First-principles data

1. trigonal KNa2 in P-3m1, trigonal: r²SCAN electron-phonon resistivity at 300 K 11.1 μΩ-cm
2. tetragonal NdAg2Si2 in I4/mmm, tetragonal, (110) face: r²SCAN specific surface energy 1.34 J/m²
3. ScZr3 in P63/mmc: r²SCAN spectral bandwidth of optical hyperbolicity 0.00 eV, CIELAB chroma 3, L* 83, a* (CIE 1976 L*a*b*) -2, color coordinate b* 2, lowest plasma energy Ep over electric-field directions 3.10 eV
4. orthorhombic NbV2B4 in Immm, orthorhombic: r²SCAN lowest plasma frequency ωp along any direction 4.57 eV, largest principal plasma frequency 5.26 eV, a-axis plasma energy ħω_p 5.26 eV, plasma energy along the b direction 4.57 eV, unscreened plasma frequency along c 4.72 eV, rms group velocity of electrons at the Fermi energy 4.77 10⁵ m/s
5. monoclinic PdTe5 in P2/m, monoclinic, (110) face: r²SCAN specific surface energy 0.19 J/m²
6. tetragonal Zr4MoN4 in I4/m, tetragonal: r²SCAN electrical resistivity of a square nanowire 8 nm wide at 300 K (r2SCAN, with any SOC correction) 56.3 μΩ-cm, τ_Drude (300 K, r2SCAN, SOC-corrected where applicable) 12.6 fs, Ziman resistivity ρe-ph at T = 77 K (r²SCAN plus SOC correction, if any) 4.25 μΩ-cm, plasma frequency ωp (r²SCAN, with any spin-orbit correction) 3.12 eV, r2SCAN phonon-limited temperature coefficient of resistivity α at 300 K with any correction for spin-orbit coupling 0.421 % per K, electrical resistivity anisotropy ratio (max/min) 2.82
7. cubic ZrCu4Ag in F-43m, cubic, (110) face: r²SCAN specific surface energy 1.90 J/m²
8. triclinic Li3Ti2V3O10 in P-1, triclinic: r2SCAN+U calculated direct band gap 1.37 eV